First-principles data

When YSc2Al2N5 (C2/m) (-1% biaxial strain in the (001) plane) is calculated with r²SCAN, the maximum distance from Sc to its first-shell neighbors is 2.300 Å and the out-of-plane strain normal to (001) is 0.386 %.

When LaY2ScP4 (Imma, no. 74) (ε_biax = -2.25% in the (001) plane) is calculated with r²SCAN, the maximum distance from Sc to its first-shell neighbors is 2.846 Å and the out-of-plane strain normal to (001) is 1.397 %.

We ran r²SCAN on YScO3 (Pnma) (-2% uniaxial strain along [001]) and found that its maximum distance from Sc to its first-shell neighbors is 2.137 Å and its mean strain normal to the load axis is 0.622 %.

We ran r²SCAN on LuScTa2O8 (P2, no. 3) (ε_biax = +1.5% in the (100) plane) and found that its maximum distance from Sc to its first-shell neighbors is 2.207 Å and its out-of-plane strain normal to (100) is -1.546 %.

We ran r²SCAN on Sc3CoAg2 (Cmmm, no. 65) and found that its maximum distance from Sc to its first-shell neighbors is 3.631 Å.

When Sc2CuC2 (C2/m, no. 12) (-3% axial strain in the [001] direction) is calculated with r²SCAN, the maximum distance from Sc to its first-shell neighbors is 2.418 Å and the mean strain normal to the load axis is 0.947 %.

We ran r²SCAN+rVV10 on ScGeTe4 (Cmc21, no. 36) (P = 3 GPa) and found that its maximum distance from Sc to its first-shell neighbors is 3.051 Å and its ΔV/V is -8.310 %.

When ScSb3Se4TeS (Pm, no. 6) (P = 1.5 GPa) is calculated with HSE06+D3, the maximum distance from Sc to its first-shell neighbors is 2.770 Å and the ΔV/V is -5.505 %.

When LaYScGaC (Pmmm) (+0.8% biaxial strain in the (001) plane) is calculated with r²SCAN, the maximum distance from Sc to its first-shell neighbors is 2.287 Å and the out-of-plane strain normal to (001) is -0.432 %.

When Sc2ZrNiCu2Al3 (Amm2, no. 38) (ε_biax = +0.75% in the (100) plane) is calculated with r²SCAN, the maximum distance from Sc to its first-shell neighbors is 3.031 Å and the out-of-plane strain normal to (100) is -1.362 %.

When scandium(III) sulfide (Fddd, no. 70) is calculated with HSE06, the maximum distance from Sc to its first-shell neighbors is 2.611 Å.

We ran r²SCAN on ScCrW4 (Cm, no. 8) (P = 1.5 GPa) and found that its maximum distance from Sc to its first-shell neighbors is 3.235 Å and its ΔV/V is -0.634 %.

When Sc3Ni (Cmcm, no. 63) (ε_biax = -3% in the (001) plane) is calculated with r²SCAN, the maximum distance from Sc to its first-shell neighbors is 2.591 Å and the out-of-plane strain normal to (001) is 2.841 %.

We ran r²SCAN on Y5ScSb6 (C2/m, no. 12) (ε_biax = +0.75% in the (001) plane) and found that its maximum distance from Sc to its first-shell neighbors is 3.026 Å and its out-of-plane strain normal to (001) is -0.679 %.

When Sc6S2Se2Te5 (C2/m, no. 12) is calculated with HSE06+D3 (remark: doubtful: the result may have an error that comes from the set-up or the analysis), the maximum distance from Sc to its first-shell neighbors is 2.988 Å.

When Sc6S2OSe6 (Imm2) (-2.4% biaxial strain in the (001) plane) is calculated with HSE06, the maximum distance from Sc to its first-shell neighbors is 2.594 Å and the out-of-plane strain normal to (001) is 3.156 %.

We ran r²SCAN on Sc2Cu2Al2InSn (Cmmm, no. 65) (ε_biax = +2.25% in the (100) plane) and found that its maximum distance from Sc to its first-shell neighbors is 3.005 Å and its out-of-plane strain normal to (100) is -1.760 %.

We ran r²SCAN on Sc3Se2S2 (C2/m, no. 12) (+1% axial strain in the [010] direction) and found that its maximum distance from Sc to its first-shell neighbors is 2.794 Å and its mean strain normal to the load axis is -0.259 %.

When Sc3GaAl2N6 (Cm) (+1.6% uniaxial strain along [001]) is calculated with r²SCAN, the maximum distance from Sc to its first-shell neighbors is 2.485 Å and the mean strain normal to the load axis is -0.354 %.

When Sc6CoNi (Pmmm, no. 47) (+2.4% axial strain in the [010] direction) is calculated with PBEsol, the maximum distance from Sc to its first-shell neighbors is 3.292 Å and the mean strain normal to the load axis is -0.872 %.

We ran r²SCAN on calcium scandate (Pnma, no. 62) and found that its maximum distance from Sc to its first-shell neighbors is 2.183 Å.

When YScInN3 (Imm2, no. 44) (+1.5% axial strain in the [001] direction) is calculated with PBEsol, the maximum distance from Sc to its first-shell neighbors is 2.334 Å and the mean strain normal to the load axis is -0.345 %.